Formula & Space group & System & Theory & Result \\
\hline
HfMnCoRh & F-43m & +1% uniaxial strain along [001], other dimensions held & PBEsol & magnetization M 1.23 μB per atom \\
BrClH2O2PbSr & P3m1 & uniaxially strained by +1.6% along [11-20] & MS1 & harmonic average of the effective mass of holes over crystal directions 1.826 m0; total energy per atom referenced to zero strain 0.561 meV per atom; applied uniaxial stress (σ > 0 for tension) 0.663 GPa \\